Simulation summary

- RuO(CH2CHCHCH2)(ads) → RuO(ads) + CH2CHCHCH2(ads) on Ru(10-11): rev-vdW-DF2 transition-state Ru–C bond length for the bond being broken 3.20 angstrom, absolute value of the transition-state imaginary frequency, frozen slab 81 cm^-1, net Bader charge of the adsorbate at the transition state -1.14 e, ZPE correction to the forward barrier -0.11 eV